## wurtzite gallium nitride (P63mc), nitrogen self-interstitial neighboring a nitrogen self-interstitial, charge +1, spin 1/2, about C1 symmetry, nucleus: Ga with 4 N at 1.85 to 2.01 Å and 2 Ga at 2.72 to 2.73 Å, 1.85 Å from the atom with the most spin
hybrid DFT (HSE06) results
remark: the sign means little, as η is near 1
⁶⁹Ga nuclear quadrupole coupling eQV_zz/h: 54.4 MHz
η: 0.97